Computed values

| Compound | Space group | System | Functional | Remark | Result |
|---|---|---|---|---|---|
| monoclinic HfO2(001) sandwiched between Ti3AlC(001) electrodes | - | O atom (bonded to 3 Hf at 2.00 to 2.14 Å; 2.7 Å from the defect's centre; 4.3 Å into the monoclinic HfO2(001) from the electrode's outer plane) at Mg on Hf's site (2.9 Å into the monoclinic HfO2(001) from the electrode's outer plane) in a stack | PBEsol ΔSCF on r2SCAN geometries | atoms' shifts narrowly missed their lab check; one small model of the interface; the stack's own moments are left out; the shift's zero is unsure by a few tenths of an eV | binding-energy shift of the O 1s photoelectron line from its mean position in defect-free m-HfO2(001) at 3–5.5 Å from the metal -0.38 eV; O 1s ΔBE, initial-state part (ref. mean line 3–5.5 Å from the metal in defect-free m-HfO2(001)) -0.48 eV; final-state binding-energy shift ΔE_final of O 1s w.r.t. the site average in pristine m-HfO2(001) at a distance of 3 to 5.5 Å from the metal 0.10 eV |
| am-Ga2O3 | - | O atom (neighbours Ga at 1.81 Å (which has 4 O), Ga at 1.85 Å (5 O), Ga at 1.96 Å (3 O); 2.5 Å from the defect) at an O vacancy (charge 0; the missing O was bonded to 2 Ga; nearest metals Ga at 1.4 Å, Ga at 1.6 Å, Ga at 2.7 Å, Ga at 3.6 Å and Ga at 3.6 Å) | HSE06 ΔSCF on r2SCAN geometries | not checked against measurements; a learned potential made the glass | O 1s XPS binding energy shift vs. the mean over O atoms in the defect-free film 0.39 eV |
| amorphous Ga-Zn mixed oxide with a molar Ga-to-Zn ratio of 2:1 | - | O atom (neighbours Ga at 1.84 Å (which has 4 O), Ga at 1.87 Å (4 O), Zn at 2.06 Å (2 O); 3.32 Å from the defect) at an O vacancy (charge 0; the missing O was bonded to 2 Ga and 2 Zn; nearest metals Zn at 1.6 Å, Zn at 1.6 Å, Ga at 1.9 Å, Ga at 2.5 Å and Ga at 3.5 Å) | HSE06 ΔSCF on r2SCAN geometries | not checked against measurements; a learned potential made the glass | O 1s XPS binding energy shift vs. the mean over O atoms in the defect-free film 0.32 eV |
| HfO2 film on the Si(001) substrate | - | O atom (bonded to 1 B at 1.33 Å and 1 Si at 1.66 Å with an angle of 145°; bonded to the added B; 0.3 Å into the Si from the interface) at a Si dangling bond (backed by two Si and one O) with B in place of the Si (charge 0; 1.1 Å into the Si from the interface) in a stack | HSE06 ΔSCF | atoms' shifts narrowly missed their lab check; one small model of the interface; includes this model's interface dipole | ΔE_B(O 1s) referenced to the average line position inside the a-HfO2 layer without the defect 1.15 eV |
| amorphous ZrO2 on amorphous Al2O3 | - | O atom (bonded to 4 Zr at 2.07 to 2.78 Å; 3.1 Å from the defect's centre; 5.9 Å into the amorphous ZrO2 from the other interface) at an O vacancy (charge +2; 5.7 Å into the amorphous ZrO2 from the interface) in a stack | HSE06 ΔSCF | atoms' shifts narrowly missed their lab check; one small model of the interface; includes a wider rearrangement of the stack | XPS binding-energy shift of O 1s from the same atom's defect-free value 0.78 eV |
| amorphous Ga-Zn oxide (Ga:Zn = 5:1) | - | O atom (neighbours Ga at 1.89 Å (which has 4 O), Ga at 1.92 Å (4 O), Ga at 1.97 Å (6 O), Zn at 2.07 Å (6 O)), defect-free, quenched sample 3 | HSE06 ΔSCF on r2SCAN geometries | not checked against measurements; a learned potential made the glass | O 1s XPS binding energy shift vs. the mean over O atoms in the defect-free film 0.47 eV |
| wurtzite zinc monoxide | - | Na–S complex (Na_Zn–S_O), charge +1, atom: O with 1 S at 1.73 Å, 2 Zn at 2.06 to 2.08 Å and 1 Na at 2.19 Å, 1.6 Å from the defect | r2SCAN ΔSCF | such values missed their lab check | O 1s binding energy shift with respect to the pristine bulk 1.53 eV; O 1s initial-state CLS vs. defect-free bulk 1.52 eV; core-hole screening component of the oxygen 1s XPS chemical shift vs. the defect-free crystal 0.01 eV |
| In-Ga-Zn oxide (amorphous, 2:1:3 metal atomic ratio) | - | O atom (neighbours Ga at 1.84 Å (which has 4 O), Ga at 1.86 Å (5 O), Zn at 1.92 Å (3 O); 2.78 Å from the defect) at interstitial H (charge -1; as H on metal; nearest metals Zn at 1.6 Å, Zn at 1.7 Å, Ga at 2.5 Å, Zn at 2.5 Å and Ga at 3.0 Å) | LAK ΔSCF on r2SCAN geometries | not checked against measurements; a learned potential made the glass; usually not the lowest form at this charge; without the cell's charged background, about 0.2 eV higher per unit of positive charge | O 1s XPS binding energy shift vs. the mean over O atoms in the defect-free film 0.22 eV |
| amorphous In-Ga mixed oxide with a molar In-to-Ga ratio of 1:2 | - | O atom (neighbours Ga at 1.90 Å (which has 4 O), Ga at 2.02 Å (5 O), In at 2.04 Å (4 O); 3.97 Å from the defect) at an O vacancy (charge +2; the missing O was bonded to 3 Ga; nearest metals Ga at 2.1 Å, Ga at 2.4 Å, Ga at 2.5 Å, In at 3.2 Å and Ga at 3.3 Å) | r2SCAN ΔSCF | not checked against measurements; a learned potential made the glass; without the cell's charged background, about 0.2 eV higher per unit of positive charge | O 1s XPS binding energy shift vs. the mean over O atoms in the defect-free film 0.22 eV |
| In-Ga-Zn oxide (amorphous, 3:2:1 metal atomic ratio) | - | O atom (neighbours Ga at 1.82 Å (which has 4 O), In at 2.09 Å (6 O), In at 2.14 Å (6 O)), defect-free, quenched sample 4 | HSE06 ΔSCF on r2SCAN geometries | not checked against measurements; a learned potential made the glass | O 1s XPS binding energy shift vs. the mean over O atoms in the defect-free film -0.55 eV |
| amorphous In-Ga mixed oxide with a molar In-to-Ga ratio of 2:1 | - | O atom (neighbours Ga at 1.82 Å (which has 5 O), In at 2.09 Å (5 O), In at 2.31 Å (6 O); 2.55 Å from the defect) at interstitial H (charge -1; as H on metal; nearest metals Ga at 1.7 Å, In at 1.9 Å, Ga at 3.0 Å, In at 3.2 Å and In at 3.4 Å) | HSE06 ΔSCF on r2SCAN geometries | not checked against measurements; a learned potential made the glass; the structure isn't a minimum in HSE06; usually not the lowest form at this charge; without the cell's charged background, about 0.2 eV higher per unit of positive charge | O 1s XPS binding energy shift vs. the mean over O atoms in the defect-free film -0.74 eV |
| amorphous In-Ga mixed oxide with a molar In-to-Ga ratio of 1:1 | - | O atom (of a hydroxyl; neighbours Ga at 1.94 Å (which has 5 O), In at 2.32 Å (6 O), In at 2.59 Å (5 O); H at 0.970 Å; 0.97 Å from the defect) at interstitial H (charge -1; as a hydroxyl; nearest metals Ga at 2.3 Å, Ga at 2.6 Å, In at 2.6 Å, In at 2.9 Å and Ga at 3.1 Å) | HSE06 ΔSCF on r2SCAN geometries | a learned potential made the glass; metals trap two of the electrons, and in HSE06 such forms are almost never as stable as charge +1; includes a lasting rearrangement of the glass; without the cell's charged background, about 0.2 eV higher per unit of positive charge | O 1s XPS binding energy shift vs. the mean over O atoms in the defect-free film 1.80 eV |
| monoclinic ZrO2 | P21/c | Si on Zr's site next to Y on Zr's site, charge -1, atom: O with 1 Si at 1.64 Å, 1 Zr at 2.25 Å and 1 Y at 2.35 Å, 1.6 Å from the defect | HSE06 ΔSCF on r2SCAN geometries | such values missed their lab check | O 1s core-level shift relative to the same site in the perfect crystal 0.50 eV; O 1s BE shift referenced to the mean over O sites in the pristine host 0.25 eV |
| amorphous Ga-Zn mixed oxide with a molar Ga-to-Zn ratio of 1:2 | - | hydroxyl's O at interstitial H (charge +1) | r2SCAN ΔSCF | a learned potential made the glass; without the cell's charged background, about 0.2 eV higher per unit of positive charge; most sites include a lasting rearrangement of the glass | O 1s core-level shift (CLS) averaged over 27 sites and referenced to the mean O binding energy in the defect-free film 1.33 eV; O 1s BE shift vs. the defect-free film's O mean (lowest of 27 sites) 0.57 eV; O 1s core-level binding energy shift relative to the O average in the defect-free film (maximum over 27 sites) 2.35 eV; O 1s XPS binding energy shift from the oxygen average of the defect-free film, mean of the 7 sites coordinated to 1 Ga and 1 Zn 1.20 eV; O 1s XPS binding energy shift from the oxygen average of the defect-free film, mean of the 6 sites coordinated to 1 Ga and 2 Zn 1.56 eV; mean shift in O 1s core-electron binding energy (ΔCEBE) across the 3 sites whose first coordination shell is 2 Zn, measured from the O average in the defect-free film 0.66 eV |
| amorphous In-Zn oxide (In:Zn = 1:2) | - | O atom (of a hydroxyl; neighbours Zn at 2.05 Å (which has 4 O), Zn at 2.10 Å (5 O), In at 2.30 Å (6 O); H at 0.969 Å; 0.97 Å from the defect) at interstitial H (charge +1; as a hydroxyl; nearest metals Zn at 2.4 Å, Zn at 2.5 Å, Zn at 2.6 Å, Zn at 2.7 Å and In at 2.7 Å) | HSE06 ΔSCF on r2SCAN geometries | a learned potential made the glass; without the cell's charged background, about 0.2 eV higher per unit of positive charge | O 1s XPS binding energy shift vs. the mean over O atoms in the defect-free film 2.03 eV |
| H-terminated Si(110) (one H per top-layer Si atom) | - | O atom (bonded to Ru, and to Si of the surface; one of 2 alike) of intact adsorbed RuO4, coverage 0.80 per nm² | r2SCAN ΔSCF on r2SCAN+rVV10 geometries | not checked against measurements; at best metastable, as a reacted form is lower; a bond of the surface opens; less sure, as electrons probably drifted into a level that the hole pulls down | E_B(O 1s) − E_B(O 1s, O bonded to Ru in RuO4 gas) -3.51 eV; final-state term of ΔBE(O 1s) vs. gas-phase RuO4 (reference O bonded to Ru) -1.58 eV |
| bare (100)-oriented copper surface | - | O atom (bonded to H and C) of intact adsorbed acetic acid, coverage 0.99 per nm² | PBEsol ΔSCF on r2SCAN+rVV10 geometries | not checked against measurements | O 1s BE shift (adsorbate-free surface WF added, ref. O bound to H and C in AcOH gas) -1.89 eV |
| Hf0.5Zr0.5O2 (orthorhombic, (100) orientation) on SiO2 (amorphous) | - | O atom (bonded to 2 Si at 1.69 to 1.73 Å, 1 Zr at 2.47 Å and 1 Hf at 2.82 Å; 2.5 Å from the defect's centre; 0.3 Å into the amorphous SiO2 from the interface) at an O vacancy (charge +2; 0.4 Å into the orthorhombic Hf0.5Zr0.5O2 from the interface) in a stack | r2SCAN ΔSCF on HSE06 geometries | atoms' shifts narrowly missed their lab check; one small model of the interface; the alloy is an ordered stand-in | XPS binding-energy shift of O 1s from the same atom's defect-free value 0.33 eV |
| fluorinated bixbyite Y2O3(111), with 3.1 bridging F per nm² | - | O atom (in C2H3O2; bonded to C, and to Y of the surface) of reacted acetic acid (split into C2H3O2 (on Y) and H (on O)), coverage 0.52 per nm² | r2SCAN ΔSCF on r2SCAN+rVV10 geometries | not checked against measurements; other products may be lower | E_B(O 1s) − E_B(O 1s, O bonded to C in AcOH gas) -1.41 eV; initial-state contribution to the oxygen 1s chemical shift from oxygen bonded to carbon in AcOH vapour 0.20 eV; final-state term of ΔBE(O 1s) vs. gas-phase AcOH (reference O bonded to C) -1.61 eV |
| TiN(001)/a-Al2O3/TiN(001) MIM structure | - | O atom (bonded to 3 Al at 1.77 to 1.88 Å; 2.4 Å from the defect's centre; 3.7 Å into the amorphous Al2O3 from the electrode's outer plane) at an O vacancy (2.2 Å into the amorphous Al2O3 from the electrode's outer plane) in a stack | PBEsol ΔSCF on r2SCAN geometries | atoms' shifts narrowly missed their lab check; one small model of the interface; the stack has a lower, rebuilt form | XPS binding-energy shift of O 1s from the same atom's defect-free value -0.07 eV; contribution of initial-state effects to the oxygen 1s XPS shift compared with the same atom without the defect 0.26 eV; O 1s chemical shift due to final-state effects, relative to the same atom in the defect-free system -0.33 eV |
| a-Al2O3/a-InGaZn4O7 stack | - | O atom (bonded to 3 Zn at 1.90 to 2.04 Å and 1 Sn at 2.09 Å; bonded to the added Sn; 6.2 Å into the amorphous InGaZn4O7 from the other interface) at Sn on Zn's site with added H (charge +3; 6.2 Å into the amorphous InGaZn4O7 from the interface) in a stack | r2SCAN ΔSCF on HSE06 geometries | atoms' shifts narrowly missed their lab check; one small model of the interface; includes a wider rearrangement of the stack | XPS binding-energy shift of O 1s from the same atom's defect-free value 0.97 eV |
| clean, distorted cubic TaN(100) surface | - | O atom (bonded to C, and to Ta of the surface; one of 2 alike) of intact adsorbed CO2, coverage 0.65 per nm² | RPBE ΔSCF on r2SCAN+rVV10 geometries | not checked against measurements; the thin slab distorts; the surface is metastable, as it has a lower form; the slab is probably too thin, so it may be 0.4 eV off; a bond of the surface opens | O 1s binding energy shift relative to O bonded to C in gas-phase CO2 (work function of the adsorbate-free surface added) -6.95 eV |
| In-Ga-Zn oxide (amorphous, 1:1:2 metal atomic ratio) | - | O atom (neighbours Zn at 1.87 Å (which has 3 O), Zn at 2.06 Å (4 O), In at 2.23 Å (5 O), In at 2.30 Å (5 O); 3.11 Å from the defect) at an O vacancy (charge +2; the missing O was bonded to 2 In and 2 Zn; nearest metals Zn at 2.3 Å, In at 2.3 Å, In at 2.4 Å, Zn at 2.9 Å and Zn at 3.2 Å) | HSE06 ΔSCF on r2SCAN geometries | not checked against measurements; a learned potential made the glass; includes a lasting rearrangement of the glass; without the cell's charged background, about 0.2 eV higher per unit of positive charge | O 1s XPS binding energy shift vs. the mean over O atoms in the defect-free film 0.42 eV |
| a-HfO2-coated MoS2 monolayer | - | O atom (bonded to 3 Hf at 2.02 to 2.13 Å; 1.8 Å from the defect's centre; 3.3 Å into the amorphous HfO2 from the interface) at an O vacancy (charge +2; 4.2 Å into the amorphous HfO2 from the interface) in a stack | r2SCAN ΔSCF on HSE06+D3(BJ) geometries | atoms' shifts narrowly missed their lab check; one small model of the interface | ΔE_B(O 1s) referenced to the average line position inside the a-HfO2 layer without the defect 0.91 eV |